Simulation summary

| formula | space group | case | functional | volume [Å³ per atom] |
|---|---|---|---|---|
| As1 Mo1 P1 | Pca21 | +2% biaxial strain in the (001) plane | HSE | 16.0 |